We ran DFT (PBEsol) on the band of the rock of CH2 bonded to C and Si (mixed with the rock of CH3 bonded to C; the higher in wavenumber of 2 such; one mode per cell) at the reacting site after the step N-H* + Si(nPr)Cl3 → N-Si(nPr)Cl2* + HCl on β-Si3N4(0001) with 6.0 NH2 and 6.0 NH per nm² (1.5 nm² cell) (remark: such values missed their lab check in r2SCAN+rVV10; the product may have lower forms) and found that its wave number (harmonic) is 787 cm⁻¹.

When a hydrogen interstitial in 2H-Se$_{2}$W (2H polytype, at the measured lattice, charge +1, D3h symmetry, local vibrational mode: the highest of 2, 2-fold degenerate) is calculated with DFT (r2SCAN), the wave number within the harmonic approximation is 1351 cm⁻¹, the harmonic mode frequency computed with fewer finite displacements for comparison across exchange-correlation functionals is 1353 cm⁻¹ and the harmonic frequency with the defect's H replaced by D is 957 cm⁻¹.

When gaseous InFBr2 (name: dibromofluoroindium) is calculated with ωB97X-D3(BJ), the harmonic frequency 1 of 6 (lowest to highest) is 62 cm⁻¹, the harmonic frequency 2 of 6 (lowest to highest) is 105 cm⁻¹, the harmonic frequency 3 of 6 (lowest to highest) is 116 cm⁻¹, the harmonic frequency 4 of 6 (lowest to highest) is 251 cm⁻¹, the harmonic frequency 5 of 6 (lowest to highest) is 315 cm⁻¹ and the harmonic frequency 6 of 6 (lowest to highest) is 615 cm⁻¹.

We ran DFT (PBEsol) on the band of the Si-Si stretch of SiH3 bonded to Si (one mode per cell) at the reacting site after the step Si2H6(g) → Si2H5* + H* (at neighbouring atoms of two dimers in one row (bare Ge and bare Ge)) on clean Ge(001)-2×1 (2.6 nm² cell) (remark: the product may have lower forms) and found that its wave number (harmonic) is 420 cm⁻¹.

We ran r2SCAN+rVV10 on the band of the antisymmetric C-H stretch of CH3 bonded to C (6 modes per cell) at the reacting site after the step O-H* + Hf(NEtMe)4 → O-Hf(NEtMe)3* + HNEtMe on OH-terminated amorphous SiO$_{2}$ (4.1 OH nm⁻²) (1.5 nm² supercell) (remark: such values missed their lab check in r2SCAN+rVV10; one small patch, and a learned potential made the glass; the product may have lower forms) and found that its ω$_{harm}$ (intensity-weighted mean) is 3091 cm⁻¹, its anharmonic frequency (Morse estimate) is 2963 cm⁻¹ and its harmonic frequency with H replaced by D is 2289 cm⁻¹.

When the band of the S-C stretch of CH2 bonded to C and S (mixed with the rock of CH3 bonded to C; skeletal bend at Hf bonded to six O and S; one mode per cell) at the reacting site after the step OH* + EtSH → SEt* + H2O on hydroxylated monoclinic HfO2(-111), with 2.3 terminal OH and 2.3 bridging OH per nm² (1.3 nm² cell) is calculated with rev-vdW-DF2 (remark: such values missed their lab check in r2SCAN+rVV10; the product may have lower forms), the wave number (harmonic) is 642 cm⁻¹.

When the band of the bend of OH bonded to two Al (the highest in wavenumber of 3 such; one mode per cell) at the reacting site after the step O-H* + SiMe3Cl → O-SiMe3* + HCl on OH-terminated α-Al$_{2}$O$_{3}$(0001) with 15.3 bridging OH nm⁻² (1.4 nm² supercell) is calculated with DFT (PBEsol) (remark: such values missed their lab check in r2SCAN+rVV10; the product may have lower forms), the wave number (harmonic) is 1041 cm⁻¹.

When a hydrogen interstitial in zinc blende CSi (3C polytype, charge +1, Cs symmetry, local vibrational mode: the highest of 2, mainly a stretch of C-H) is calculated with DFT (r2SCAN), the wave number within the harmonic approximation is 2747 cm⁻¹, the harmonic frequency with the defect's H replaced by D is 2022 cm⁻¹ and the harmonic wavenumber for ¹²C → ¹³C isotopic substitution at a site 1.11 Å from the H atom of the defect is 2738 cm⁻¹.

When the band of the Si-H stretch of SiH bonded to three Si (one mode per cell) at the reacting site after the step Si-H* + MoO2Cl2 → Si-MoO2Cl* + HCl on H-terminated Si(100)-(2×1) (one H per dimer atom) (1.2 nm² supercell) is calculated with DFT (PBEsol) (remark: the product may have lower forms), the wave number (harmonic) is 2115 cm⁻¹.

When a silicon-on-gallium substitution in hexagonal GaN (charge +1, C3v symmetry, local vibrational mode: the 2nd highest of 5, mostly of atoms other than the defect's Si) is calculated with HSE06 at r2SCAN's lattice (remark: may lie within the host's longitudinal optical band), the wave number within the harmonic approximation is 776 cm⁻¹.

We ran RPBE at r2SCAN's lattice on C on O's site next to C on O's site in monoclinic ZrO2 [P21/c] (charge +4, at a 3-fold site of O, C1 symmetry, local vibrational mode: the 3rd highest of 3) (remark: its lab check passed, but had no case like this) and found that its wave number within the harmonic approximation is 928 cm⁻¹.

We ran ωB97X-D3(BJ) on gaseous PFBr2 (name: dibromofluorophosphine) and found that its harmonic frequency 1 of 6 (lowest to highest) is 129 cm⁻¹, its harmonic frequency 2 of 6 (lowest to highest) is 226 cm⁻¹, its harmonic frequency 3 of 6 (lowest to highest) is 266 cm⁻¹, its harmonic frequency 4 of 6 (lowest to highest) is 440 cm⁻¹, its harmonic frequency 5 of 6 (lowest to highest) is 449 cm⁻¹ and its harmonic frequency 6 of 6 (lowest to highest) is 849 cm⁻¹.